{"compound": "W₄NiRhAl₆", "space_group": "P3̄m1, #164", "method": "PET-OMat-S (machine-learned potential)", "VRH shear modulus G [GPa]": 95.31, "E_Hill [GPa]": 243.0, "C11 [GPa]": 309.9, "C12 [GPa]": 90.80, "C13 [GPa]": 106.9, "C33 [GPa]": 406.1}
{"compound": "CuAgSc₂S₃Te", "space_group": "Cm, #8", "method": "r²SCAN", "volume per atom [Å³ per atom]": 24.4}
{"compound": "TiSSe", "space_group": "Cc", "method": "HSE06", "calculated bandgap energy [eV]": 1.98}
{"compound": "Ca2MnS3", "space_group": "P-3m1", "system": "on the lattice of Ca2MgS3", "method": "r²SCAN", "C33 [GPa]": 119.8, "C44 [GPa]": 42.45, "maximum local spin moment [μB]": 4.381, "ν_VRH": 0.257, "isotropic aggregate V_P [km s⁻¹]": 6.345, "polycrystalline shear wave velocity [km s⁻¹]": 3.631}
{"compound": "YScO₃", "space_group": "Pnma, #62", "system": "+1.5% uniaxial strain along [100]", "method": "v2-sregTM", "50th-percentile optical transition energy [eV]": 8.267}
{"compound": "Ag₈Fe", "space_group": "I4/mmm, #139", "method": "r²SCAN", "remark": "not the ground state", "maximum local spin moment [μB]": 3.233}
{"compound": "MnHg₃S₂Te₂", "space_group": "R3̄m, #166", "method": "r²SCAN", "ΔE_f [eV per atom]": -0.22}
{"compound": "Ga₃AlN₃P", "space_group": "R3m, #160", "system": "-1.5% biaxial strain in the (0001) plane, other dimensions held", "method": "SevenNet-l3i5+D3(BJ) (machine-learned potential)", "strain energy E_s [meV atom⁻¹]": 6.052, "half-trace of the in-plane stress tensor (compression negative) [GPa]": -5.202}
{"compound": "Cr₅B₃", "space_group": "I4/mcm, #140", "system": "+3.38% shear strain between [001] and [100]", "method": "r²SCAN", "average DOS within approximately ±0.4 eV of the Fermi level [states/eV per atom]": 0.748, "strain energy E_s [meV atom⁻¹]": 7.367, "shear stress [GPa]": 7.680}
{"compound": "BaCoF₆", "space_group": "R3̄m, #166", "method": "HISS", "net spin moment [μ_B/atom]": 0.62}
{"compound": "MoCo4Al5", "space_group": "P4/mmm", "method": "HSE06", "incompressibility [GPa]": 201}
{"compound": "In₃GaP₂As₂", "space_group": "Cmm2, #35", "method": "HLE17", "calculated bandgap energy [eV]": 0.44}
{"compound": "AgAs₂BiSe₆", "system": "sheet", "method": "LDA", "electron band mass [m_e]": 0.10}
{"compound": "Pb4SnS3Se2", "space_group": "I4/mmm", "method": "B3LYP", "calculated bandgap energy [eV]": 1.05}
{"compound": "Cd6Au", "space_group": "R-3", "method": "r²SCAN", "min. optical phonon freq. at Γ (imag. as negative) [cm-1]": 19.17}
{"compound": "Zr₂NiSi₂", "space_group": "Immm, #71", "method": "r²SCAN", "ΔE_f [eV per atom]": -0.93}
{"compound": "zinc-blende SiGe", "space_group": "F-43m", "method": "r²SCAN", "incompressibility [GPa]": 85}
{"compound": "LaAsO₄", "space_group": "I4₁/amd, #141", "system": "on the lattice of LaVO4", "method": "MACE-MPA-0 (machine-learned potential)", "incompressibility [GPa]": 102}
{"compound": "Ca₄PbSeI₂", "space_group": "P2/m, #10", "method": "PBEsol", "volume per atom [Å³ per atom]": 31.8}
{"compound": "MgZn₄S₃Se₂", "space_group": "I4̄m2, #119", "method": "PBEsol", "volume per atom [Å³ per atom]": 21.1}
{"compound": "CaHfPb₂O₆", "space_group": "F4̄3m, #216", "method": "HSE06", "remark": "doubtful: two programs disagree under PBEsol", "volume per atom [Å³ per atom]": 14.2}
{"compound": "Rh2CoPb", "space_group": "I4/mmm", "system": "+3% shear strain between [001] and [100]", "method": "r²SCAN", "average DOS within approximately ±0.2 eV of the Fermi level [states/eV per atom]": 0.366, "mean Fermi speed [10⁵ m/s]": 5.911, "degree of spin polarisation around E_F [%]": -10.77, "maximum local spin moment [μB]": 2.113, "strain energy E_s [meV atom⁻¹]": 3.443, "shear stress [GPa]": 2.392}
{"compound": "ScAl2Ga2N5", "space_group": "Imm2", "method": "PET-OMAD-S (machine-learned potential)", "VRH shear modulus G [GPa]": 76.15, "E_Hill [GPa]": 199.8, "ν_VRH": 0.312, "isotropic aggregate V_P [km s⁻¹]": 7.922, "polycrystalline shear wave velocity [km s⁻¹]": 4.142, "Debye temperature from elastic wave velocities [K]": 610.5}
{"compound": "C3H9ClSi", "space_group": "P21/m", "system": "+1% biaxial strain in the (100) plane", "method": "SG4", "remark": "doubtful", "hole conductivity effective mass (directional harmonic mean) [m_e]": 2.281}